DFT results

[r2SCAN+D3(BJ)] W2MoS5Te in Cm, #8, neutral S vacancy defect (site 1 of 5), 27-atom cell: average outward displacement of the defect's nearest neighbors = -0.021 Å, maximum host-atom displacement = 0.082 Å
[rSCAN] Au2CuSn3 in P-3m1, #164, Sn-site Sb (site 1 of 3), 16.7% Sb: DOS within ~0.4 eV of EF = 0.364 states/eV per atom
[PBE] (110) VNiSi surface in F-43m, #216, 9.6 Å film: net spin moment = 0.00 μ_B/atom
[optB88-vdW] (111) Pt3Hg surface in Pm-3m, #221, 4.6 Å film (remark: doubtful): DOS within ~0.2 eV of EF = 1.318 states/eV per atom